Simulation summary

We ran r2SCAN on an In atom (bonded to 5 O; to 6 O without the defect; 2.70 Å from the defect) at an O vacancy (charge +2; the missing O was bonded to 3 In; nearest metals In at 2.3 Å, In at 2.6 Å, In at 2.7 Å, Ga at 2.8 Å and Ga at 3.1 Å) in a-InGaZnO<sub>4</sub> cooled at a rate of 3 × 10¹² K/s (remark: such values missed their lab check, which had only other elements; a learned potential made the glass) and found that its quadrupole coupling C_Q of ¹¹⁵In is -167 MHz and its field-gradient asymmetry η is 0.77.

When an α-In2Se3-type monolayer of In2Se3 (at +1% biaxial strain, uniform polarization reversal at fixed lattice, starting with the fourfold metal below and sixfold above, s is the path length over all atoms) is calculated with r²SCAN+rVV10 (remark: not checked against measurements), the electrostatic potential step at s = 0.27 Å (vacuum above minus below) is -1.33 V, the electrostatic potential step at s = 0.55 Å (vacuum above minus below) is -1.30 V, the electrostatic potential step at s = 0.83 Å (vacuum above minus below) is -1.23 V, the electrostatic potential step at s = 1.05 Å (vacuum above minus below) is -1.15 V, the electrostatic potential step at s = 1.31 Å (vacuum above minus below) is -1.03 V and the electrostatic potential step at s = 1.58 Å (vacuum above minus below) is -0.87 V.

When a fully strained (unrelaxed in-plane) epitaxial Ti layer on Ir(111) is calculated with rev-vdW-DF2 (remark: the same calculation in r2SCAN+rVV10 missed its lab check on wetting), the energy per atom to add monolayer 1 from the unstrained bulk metal (negative if it wets) is -0.59 eV, the energy per atom to add monolayer 2 from the unstrained bulk metal is -0.02 eV, the energy per atom to add monolayer 3 from the unstrained bulk metal is 0.17 eV, the change in surface energy from the first monolayer, against the bulk metal is -1.46 J/m², the binding energy per atom of the first monolayer against free atoms (positive if bound) is 5.97 eV and the energy per atom to bury the first monolayer under the substrate's top layer is -0.98 eV.

We ran HSE06 on a silver dopant on a silicon site in alpha-quartz silica (space group P3<sub>2</sub>21) (charge 0, spin 1/2, about C2 symmetry, nucleus: O with 1 Si at 1.61 Å and 1 Ag at 1.89 Å, 2.83 Å from the atom with the most spin, mean of 2 alike) (remark: HSE06, which gave the structure, may spread the hole too far) and found that its net p spin on the atom (in its PAW sphere) is -0.034 electrons.

We ran r²SCAN with HSE06 band edges on interstitial palladium in monoclinic zirconia (space group P2<sub>1</sub>/c) (chemical potentials referenced to the elemental phases) (remark: a lower state may be missing; not checked against measurements) and found that its formation energy with Fermi level in mid gap is 3.09 eV and its most stable charge with Fermi level in mid gap is 2 e.

We ran HSE06 on r²SCAN geometries on an H atom (of a hydroxyl; nearest O at 0.966 and 2.55 Å; its O has Zn at 1.99 Å (which has 4 O), Zn at 2.02 Å (4 O), Zn at 2.14 Å (4 O)) at interstitial H (charge -1; as a hydroxyl; nearest metals Zn at 2.5 Å, Zn at 2.5 Å, Zn at 2.5 Å, Ga at 3.2 Å and Ga at 3.2 Å) in amorphous In-Ga-Zn-O (In:Ga:Zn = 1:2:1) (remark: such values missed their lab check, which had only other elements; a learned potential made the glass; metals trap two of the electrons, and in HSE06 such forms are almost never as stable as charge +1; includes a lasting rearrangement of the glass) and found that its quadrupole coupling C_Q of ²H is 0.303 MHz and its field-gradient asymmetry η is 0.02.

We ran B2GP-PLYP-D3(BJ)//ωB97X-D3(BJ) on the gas-phase dissociative electron attachment e⁻ + MeC≡CMe → CH3CCCH2 + H⁻ (parent molecule: 2-butyne) (remark: not checked against measurements) and found that its thermochemical threshold energy at 0 K is 3.27 eV.

We ran RPBE//rev-vdW-DF2 on CH2CHCHO adsorbed on Cu(111) (remark: the same calculation in rev-vdW-DF2 missed its lab check) and found that its adsorption energy (negative if bound) is 0.40 eV and its formation energy (against CH4(g), H2O(g) and H2(g)) is 5.23 eV.

When the Si–Cu pair (neutral atoms, isolated) (lowest-energy state found, ratio of the interatomic potential to the unscreened nuclear repulsion) is calculated with scalar-relativistic r²SCAN (remark: not checked against measurements), the screening function (1.1 Å apart) is 0.00618, the screening function (1.2 Å apart) is 0.00417, the screening function (1.3 Å apart) is 0.00274, the screening function (1.4 Å apart) is 0.00170, the screening function (1.5 Å apart) is 0.000927 and the screening function (1.6 Å apart) is 0.000312.

We ran PBEsol + dilute-defect thermodynamics on Al vacancy in Al3Li (space group Pm-3m) (remark: not checked against measurements; defects are too plentiful for the dilute model) and found that its effective formation energy at low temperature (stoichiometric crystal) is 0.94 eV.

We ran B3LYP-D4/C-PCM on the fifth intermediate in the aqueous cleavage of the Si-N bond of Si(NH2)F2-N(SiH3)2 (a cluster model of silicon nitride) by water (helped by H3PO4) (3 further explicit waters, etchant at 1 mol/L, associative path; at this point: adduct) and found that its Si-N distance (bond to the leaving group) is 1.942 Å, its Si-O distance (new bond) is 1.614 Å and its angle between the new bond and the bond to the leaving group is 97 degrees.

We ran ωB97M-V//ωB97X-D3(BJ) on the gas-phase dissociation FeCp(CO)⁺ → FeCp⁺ + CO (remark: not checked against measurements; a ground state's spin is unsure) and found that its dissociation energy at 0 K is 1.23 eV.

When a Si atom (bonded to 4 Cl, and to Ir of the surface) of intact adsorbed SiCl4 on pristine Ir(111) (surface coverage 0.98 nm⁻²) is calculated with r²SCAN ΔSCF on r²SCAN+rVV10 geometries (remark: its lab check passed, but had no case like this; at best metastable, as a reacted form is lower), the core-level Si 2p3/2 binding energy (from the Fermi level, calibrated to one measured line) is 101.48 eV.

We ran transition-state theory on RPBE//r²SCAN+rVV10 on the etch step H2O2(g) → H2O (near the surface, with no covalent bond to it) + O (on the site's own Si and its neighbour Ge), with the surface's Si-Ge (the named bond) parted (the first reaction of H2O2 near the Si-Ge dimer bond of (*Ge)(*GeH)(*Si)SiH) on 2×1-reconstructed Si<sub>0.5</sub>Ge<sub>0.5</sub>(100) surface, one H per dimer atom (bonded neighbors of one Si in the initial state: H (1.49 Å), Si (2.36 Å), Ge (2.40 Å), Ge (2.45 Å), lateral cell area 1.22 nm²) (remark: r2SCAN+rVV10 missed its lab check on barriers; another bond may react more easily; one random arrangement of the alloy) and found that its log10 of the rate of crossing the barrier in s⁻¹ (from the gas at 1 Torr, per free site, 25 °C) is -11.0, its log10 of the rate of crossing the barrier in s⁻¹ (from the gas at 1 Torr, per free site, 250 °C) is -5.2 and its log10 of the rate of crossing the barrier in s⁻¹ (from the gas at 1 Torr, per free site, 600 °C) is -1.9.

When gaseous V(NMe2)2⁻ (quintet, anion of: bis(dimethylamido)vanadium) is calculated with r²SCAN-D4//ωB97X-D3(BJ) (remark: the triplet is spin-contaminated, so the true gap may differ much; a ground state's spin is unsure), the electronic energy of the triplet relative to the quintet is 0.16 eV.

We ran transition-state theory on HSE06-D3(BJ)//r²SCAN+rVV10 on HfCl4 adsorbed on a full inhibitor layer of acetylacetone (enol) (bound by Hacac + NH2* → C5H7O2* + NH3; 3.4 per nm²), less one molecule per cell, on a-Si<sub>3</sub>N<sub>4</sub> with 4.3 NH<sub>2</sub>/nm² and 4.3 NH/nm² (1.16 nm² supercell) (remark: not checked against measurements; one patch of a glass that a learned potential made; the slab has a lower form; with estimated vibrations) and found that its Arrhenius activation energy of molecular desorption (250 °C) is 1.53 eV, its log10 of the rate constant of molecular desorption in s⁻¹ (150 °C) is 0.5, its log10 of the rate constant of molecular desorption in s⁻¹ (250 °C) is 4.0 and its log10 of the rate constant of molecular desorption in s⁻¹ (350 °C) is 6.4.

When gaseous Co(NH2)2⁺ (quintet, cation of: diamidocobalt) is calculated with r²SCAN-D4//ωB97X-D3(BJ) (remark: the triplet is spin-contaminated, so the true gap may differ much), the electronic energy of the triplet relative to the quintet is 0.29 eV.

We ran rev-vdW-DF2//r²SCAN+rVV10 on the reaction O-H* + Ru(acac)3 → O-Ru(acac)2* + Hacac (Ru(acac)3 = tris(acetylacetonato)ruthenium) on amorphous WO3 with 4.1 OH per nm² (a model of tungsten's native oxide) (1.46 nm² cell) (remark: r2SCAN+rVV10 missed its lab check on barriers; a higher saddle may lie on the way; an unconfirmed saddle; one patch of a glass that a learned potential made) and found that its activation barrier (from the adsorbed state) is 0.84 eV and its transition-state energy (relative to the separated reactants) is -0.48 eV.

When the reaction [C8H20NSi]* + Hf(NMe2)4 → NMe2* + [C8H20NSi]Hf(NMe2)3* (Hf(NMe2)4 = tetrakis(dimethylamido)hafnium) at a full inhibitor layer of butyl(dimethylamino)dimethylsilane (bound by SiMe2(nBu)(NMe2) → SiC8H20N* + ½ H2; 2.0 per nm²) on bare W(110) surface (1.48 nm² supercell) is calculated with r²SCAN+rVV10 (remark: not checked against measurements; from a constrained structure, not a true saddle), the transition-state energy (relative to the separated reactants) is 1.97 eV and the activation barrier (from the adsorbed state) is 2.89 eV.

When interstitial nitrogen in β-gallium oxide (space group C2/m) (total spin moment of 1 μB in the 0 charge state and 0 μB in the -1 charge state, with a metastable structure in the -1 charge state) is calculated with HSE06 (remark: the host also self-traps holes; such barriers missed their lab check, and real ones can be far lower), the classical capture barrier from the configuration-coordinate curves (hole capture at charge -1) is 1.56 eV and the Marcus capture barrier (hole capture at charge -1) is 1.03 eV.

We ran HSE06 ΔSCF on an Al atom (bonded to 4 O at 1.73 to 1.78 Å; 6.9 Å into the amorphous Al2O3 from the interface) in a stack of (001)Si/Al<sub>2</sub>O<sub>3</sub> structure (remark: atoms' shifts narrowly missed their lab check; one small model of the interface; the frozen core made Al's shifts 12% off in test molecules) and found that its core-level Al 2p binding-energy shift (relative to the mean line inside the amorphous Al2O3) is -0.38 eV.

When a 5-layer stack of BN in Ab Ca Ab Bc Cb stacking (sites labeled bottom to top, uppercase for anions and lowercase for cations) is calculated with rev-vdW-DF2 (remark: not checked against measurements), the mean electrostatic potential at layer 2's atoms minus layer 1's (from the bottom) is -103.0 mV, the mean electrostatic potential at layer 3's atoms minus layer 2's (from the bottom) is 137.8 mV, the mean electrostatic potential at layer 4's atoms minus layer 3's (from the bottom) is 138.1 mV and the mean electrostatic potential at layer 5's atoms minus layer 4's (from the bottom) is -24.3 mV.

When an iron dopant on an indium site in c-indium oxide (In site with S<sub>6</sub> symmetry, neutral charge state, 5 unpaired electrons) is calculated with PBEsol (partly with r²SCAN force constants) + T-matrix and Boltzmann transport (remark: the same calculation in r2SCAN missed its lab check; leaves out scattering by the defect's spin or reorientation), the lattice thermal conductivity at 300 K (1e17 defects/cm³) is 12.8 W/(m K), the lattice thermal conductivity at 300 K (1e18 defects/cm³) is 12.8 W/(m K), the lattice thermal conductivity at 300 K (1e19 defects/cm³) is 12.8 W/(m K), the lattice thermal conductivity at 300 K (1e20 defects/cm³) is 12.4 W/(m K) and the lattice thermal conductivity at 300 K (1e21 defects/cm³) is 10.4 W/(m K).

We ran r²SCAN ΔSCF on HSE06 geometries on an In atom (bonded to 3 O at 2.08 to 2.16 Å and 1 N at 2.16 Å; bonded to the added N; 6.0 Å into the amorphous InGa3Zn2O8 from the interface) at an O vacancy with added N (charge -1; 6.2 Å into the amorphous InGa3Zn2O8 from the interface) in a stack of all-amorphous HfO<sub>2</sub>-on-InGa<sub>3</sub>Zn<sub>2</sub>O<sub>8</sub> stack (remark: atoms' shifts narrowly missed their lab check; one small model of the interface; includes a wider rearrangement of the stack) and found that its core-level In 3d binding-energy shift (relative to the same atom without the defect) is -0.28 eV.

We ran RPBE on r²SCAN geometries on vacancy-assisted lanthanum migration in scandium trialuminide (space group Pm-3m) (Al-site substitutional–vacancy pair, vacancy also on the Al site) (remark: not checked against measurements; activation energies built on it missed their lab check) and found that its migration barrier (in all three dimensions) is 2.00 eV and its top of the highest hop in which the guest moves (above the lowest guest-vacancy pair) is 2.01 eV.

When an O vacancy occupied by a single H atom in amorphous In-Ga-Zn-O (In:Ga:Zn = 1:3:6) (charge 0, H coordinated by 2 Zn (1.66 Å, 1.76 Å), nearest-neighbour O of H at 2.67 Å) is calculated with r2SCAN (remark: a learned potential made the glass), the Bader charge of H is -0.45 e.

When the nearest metal to an H on metal at an O vacancy holding one H (charge -1; with two electrons trapped on metals) in amorphous In-Ga-Zn-O (In:Ga:Zn = 1:1:2) is calculated with r2SCAN (remark: such values missed their lab check; a learned potential made the glass; most sites may ionize in a larger cell; some sites include a lasting rearrangement of the glass; most sites are probably less stable than at charge +1), the size of the quadrupole coupling C_Q of ⁷¹Ga (mean over 5 sites where that is Ga) is 12.9 MHz, the size of the quadrupole coupling C_Q of ⁷¹Ga (lowest of 5 sites where that is Ga) is 3.8 MHz, the size of the quadrupole coupling C_Q of ⁷¹Ga (highest of 5 sites where that is Ga) is 23.1 MHz and the scatter (1σ) of the size of the quadrupole coupling C_Q of ⁷¹Ga (over 5 sites where that is Ga) is 6.9 MHz.

When a pair made of interstitial carbon and interstitial hydrogen in diamond cubic silicon (space group Fd-3m) (charge 0, spin 1/2, about C1 symmetry, nucleus: Si with 4 Si at 2.33 to 2.36 Å, 3.69 Å from the atom with the most spin) is calculated with HSE06, the net spin on the atom (in its Voronoi cell) is 0.030 electrons, the net s spin on the atom (in its PAW sphere) is 0.003 electrons, the net p spin on the atom (in its PAW sphere) is 0.008 electrons and the net d spin on the atom (in its PAW sphere) is 0.001 electrons.

When the reaction Al-O + H2O → Al-OH + H-O of one molecule with one Al-O bond in amorphous MgAl2O4 (at one 1.82 Å bond picked as typical, with the attacked Al bonded to 5 O, and the leaving O to 2 Al and 1 Mg at angles of 98° and 116° to the bond) is calculated with PBE0-D3(BJ) on r²SCAN+rVV10 geometries (remark: a learned potential made the glass; the molecule falls apart with no barrier), the calculated gap of the cell at Γ (in the product) is 6.00 eV.

We ran r²SCAN molecular dynamics on the aluminum recoil atom in aluminum nitride (space group P6<sub>3</sub>mc) (wurtzite lattice, 4 N nearest neighbours, simulation cell of 192 atoms at 0 K, initial velocity at roughly 3° to [11-20] and 33° to the direction towards a bonded neighbour, along a line passing 0.2 Å from the Al atom 3.1 Å in front) and found that its farthest excursion of the struck atom (after a recoil of 35.7 eV) is 2.40 Å, its farthest excursion of the struck atom (after a recoil of 42.8 eV) is 2.54 Å, its farthest excursion of the struck atom (after a recoil of 51.4 eV) is 2.70 Å, its farthest excursion of the struck atom (after a recoil of 56.3 eV) is 2.80 Å and its farthest excursion of the struck atom (after a recoil of 61.6 eV) is 2.89 Å.

We ran B2GP-PLYP-D3(BJ)//ωB97X-D3(BJ) on the gas-phase electron-impact dissociative ionization e + AlF(NH<sub>2</sub>) → AlF⁺ + NH<sub>2</sub> + 2e (remark: not checked against measurements) and found that its thermochemical threshold energy at 0 K is 11.94 eV.

When an In atom (bonded to 5 O at 2.04 to 2.18 Å) in amorphous In-Ga-Zn-O (In:Ga:Zn = 10:1:1) (quenched sample no. 3, free of defects) is calculated with r²SCAN with semicore states (remark: such values missed their lab check, which had only other elements; a learned potential made the glass), the quadrupole coupling C_Q of ¹¹⁵In is 253 MHz.